Within r2SCAN+rVV10, from the optical spectrum, Ca5Hf2Ta2N8 (space group P-3m1) is found to have a plasma frequency of the conduction electrons of 3.54 eV. Pd2AuBi (space group Fm-3m) was studied in r2SCAN, from the optical spectrum, where its plasma frequency of the conduction electrons equals 6.18 eV. Within PBEsol, from the optical spectrum, CsHg2 (space group Imma) (wavelength: 555, thickness: 10) is found to have a plasma frequency of the conduction electrons of 2.92 eV. Within r2SCAN, from the optical spectrum, PbBiPo (space group P4/nmm) (wavelength: 250, thickness: 10) is found to have a plasma frequency of the conduction electrons of 5.94 eV. Within r2SCAN, from the optical spectrum, Li9Cu5Si5 (space group I-4) is found to have a plasma frequency of the conduction electrons of 6.19 eV. Within r2SCAN, from the optical spectrum, Na8Pd3As (space group R-3m) is found to have a plasma frequency of the conduction electrons of 3.17 eV. antifluorite Be2B (space group Fm-3m) was studied in r2SCAN, from the optical spectrum, where its plasma frequency of the conduction electrons equals 9.21 eV. ZrHCl (space group R-3m) was studied in r2SCAN+rVV10, from the optical spectrum, where its plasma frequency of the conduction electrons equals 3.39 eV. NaCa3Cu2O6 (space group Cm) (wavelength: 800, thickness: 10) was studied in PBEsol, from the optical spectrum, where its plasma frequency of the conduction electrons equals 2.81 eV. Within PBEsol, from the optical spectrum, Mg2B (space group Pnma) (wavelength: 250, thickness: 10) is found to have a plasma frequency of the conduction electrons of 5.40 eV. SrY2Te3Se3 (space group Pmmn) was studied in r2SCAN+rVV10, from the optical spectrum, where its plasma frequency of the conduction electrons equals 5.12 eV. Within r2SCAN, from the optical spectrum, Ca2OsSiI (space group R3m) (wavelength: 633, thickness: 10) is found to have a plasma frequency of the conduction electrons of 3.83 eV. SrGaAl (space group P63/mmc) was studied in r2SCAN, from the optical spectrum, where its plasma frequency of the conduction electrons equals 3.48 eV. Zr2SiSb3 (space group P4/nmm) was studied in r2SCAN+rVV10, from the optical spectrum, where its plasma frequency of the conduction electrons equals 3.16 eV. Within r2SCAN+rVV10, from the optical spectrum, Rb2H (space group R-3m) is found to have a plasma frequency of the conduction electrons of 2.35 eV. Within r2SCAN+rVV10, from the optical spectrum, KTh2Se6 (space group Immm) is found to have a plasma frequency of the conduction electrons of 3.97 eV.